hexagonal intermetallic Y₃NiZn₂Al₃ (P-62m) by HSE06 hybrid DFT -> density of states N(E) averaged over approximately EF ± 0.4 eV 0.477 states/eV per atom
MnPd5As (P4/mmm), neutral Mn interstitial, 28-atom cell by MS-B86bl -> density of states N(E) averaged over approximately EF ± 0.4 eV 0.288 states/eV per atom, spin polarization near the Fermi level 32.18 %, net magnetic moment of the simulation cell (spin only) 23.6 Bohr magnetons, max. atomic spin moment ms 4.212 Bohr magnetons
La3Ag3Ga6Al2In (F222) by DFT (PBEsol) -> density of states N(E) averaged over approximately EF ± 0.4 eV 0.278 states/eV per atom, formation energy referenced to the I-4m2 phases of LaAgGa₂Al and LaAgGa₂In 0.072 meV/atom
L10 VIr (P4/mmm), Mo substituting for V, 1 in 16 by DFT (PBEsol) -> density of states N(E) averaged over approximately EF ± 0.4 eV 1.021 states/eV per atom
tetragonal RuCaBN (P4/nmm) by HSE06 hybrid DFT -> density of states N(E) averaged over approximately EF ± 0.4 eV 0.387 states/eV per atom
linzhiite (FeSi₂) by r2SCAN meta-GGA -> density of states N(E) averaged over approximately EF ± 0.4 eV 0.383 states/eV per atom
Hf8C4N (R-3m), Bi substituting for Hf (3-fold site), 1 in 16 by DFT (PBEsol) -> density of states N(E) averaged over approximately EF ± 0.4 eV 0.414 states/eV per atom
monoclinic vanadium chromium molybdenum germanide (VCr₃Mo₂Ge₂) (C2) by r2SCAN meta-GGA -> density of states N(E) averaged over approximately EF ± 0.4 eV 0.621 states/eV per atom, formation energy referenced to the R32 phases of Cr₃Mo₃Ge₂ and V₃Cr₃Ge₂ -2.705 meV/atom
tetragonal CuSrO₂, Au at the Cu position, 1 of 8 replaced by r2SCAN meta-GGA -> density of states N(E) averaged over approximately EF ± 0.4 eV 0.171 states/eV per atom
L12 Fe₃Ge, Zr at the Fe position, doped with 16.7% zirconium by MS-PBEl -> density of states N(E) averaged over approximately EF ± 0.4 eV 0.695 states/eV per atom, spin polarization near the Fermi level -18.89 %, net magnetic moment of the simulation cell (spin only) 8.34 Bohr magnetons, max. atomic spin moment ms 2.648 Bohr magnetons
tetragonal lanthanum tin oxide (La₃SnO₂) (I4/mmm), neutral La vacancy defect (4-fold site), 30 atoms/cell by DFT (PBEsol) -> density of states N(E) averaged over approximately EF ± 0.4 eV 0.286 states/eV per atom
orthorhombic intermetallic Ag₃GaAl₂ (Pmmn) by HSE06 hybrid DFT (remark: doubtful) -> density of states N(E) averaged over approximately EF ± 0.4 eV 0.186 states/eV per atom